rhombohedral NbWS2Se2 (R3m, rhombohedral) | rVV10 | density of states within about 0.2 eV of the Fermi energy: 0.506 states/eV per atom | G_VRH: 29.88 GPa | VRH-averaged elastic modulus E: 75.41 GPa | elastic stiffness c11: 172.5 GPa | elastic stiffness c12: 49.56 GPa | elastic stiffness c13: 15.13 GPa
rhombohedral Sc3S2 (scandium sulfide) (R-3m, rhombohedral), -1.2% uniaxial strain along [0001] | DFT-PBEsol | density of states within about 0.2 eV of the Fermi energy: 0.945 states/eV per atom | direction-averaged ωp: 2.324 eV | ab-plane unscreened plasma frequency: 2.158 eV | intraband plasma energy for polarisation parallel to the c axis: 2.626 eV | bulk resistivity × MFP, directional mean: 20.41 10⁻¹⁶ Ω m² | ρλ figure of merit for basal-plane transport: 22.05 10⁻¹⁶ Ω m²
cubic IrPtGe (iridium platinum germanide) (F-43m, cubic) | r²SCAN+SOC | density of states within about 0.2 eV of the Fermi energy: 0.323 states/eV per atom
orthorhombic Ti3N (titanium nitride) (Cmmm, orthorhombic) | DFT-r2SCAN | density of states within about 0.2 eV of the Fermi energy: 0.566 states/eV per atom | average vF: 3.059 10⁵ m/s | direction-averaged ωp: 3.573 eV | bulk resistivity × MFP, directional mean: 14.48 10⁻¹⁶ Ω m²
Co3NiMn4 (Im-3m) | PBEsol+SOC | density of states within about 0.2 eV of the Fermi energy: 0.803 states/eV per atom | maximum local spin moment: 3.041 μ_B | maximum absolute local orbital moment: 0.048 μ_B
Li2Pd3Zn (P4/mmm) | r²SCAN+SOC | density of states within about 0.2 eV of the Fermi energy: 0.186 states/eV per atom
rhombohedral Hf2OSe (R3m, rhombohedral) | DFT-HSE06 | density of states within about 0.2 eV of the Fermi energy: 0.280 states/eV per atom | average vF: 5.278 10⁵ m/s
WMoO4 (Cmmm), -0.75% uniaxial strain along [001] | DFT-r2SCAN | density of states within about 0.2 eV of the Fermi energy: 0.283 states/eV per atom | direction-averaged ωp: 4.105 eV | bulk resistivity × MFP, directional mean: 16.14 10⁻¹⁶ Ω m² | strain energy per atom: 0.736 meV/atom | uniaxial stress (tension positive): -3.188 GPa
tetragonal SrMgCdN2 (strontium magnesium cadmium nitride) (I4mm, tetragonal) | DFT-PBEsol | density of states within about 0.2 eV of the Fermi energy: 0.061 states/eV per atom
rhombohedral V3N2 (vanadium nitride) (R-3c, rhombohedral) | DFT-PBEsol | density of states within about 0.2 eV of the Fermi energy: 0.730 states/eV per atom | G_VRH: 143.6 GPa | VRH-averaged elastic modulus E: 372.1 GPa | elastic stiffness c11: 499.2 GPa | elastic stiffness c12: 171.6 GPa | elastic stiffness c13: 232.9 GPa
MoAu2Ag (P4/mmm) | DFT-r2SCAN | density of states within about 0.2 eV of the Fermi energy: 0.601 states/eV per atom | average vF: 4.825 10⁵ m/s | direction-averaged ωp: 5.713 eV | ab-plane unscreened plasma frequency: 6.312 eV | intraband plasma energy for polarisation parallel to the c axis: 4.269 eV | bulk resistivity × MFP, directional mean: 9.772 10⁻¹⁶ Ω m²
tetragonal intermetallic YRuZn2 (I4/mmm, tetragonal) | DFT-r2SCAN | density of states within about 0.2 eV of the Fermi energy: 0.348 states/eV per atom | average vF: 6.455 10⁵ m/s | direction-averaged ωp: 4.928 eV | ab-plane unscreened plasma frequency: 5.243 eV | intraband plasma energy for polarisation parallel to the c axis: 4.229 eV | bulk resistivity × MFP, directional mean: 14.17 10⁻¹⁶ Ω m²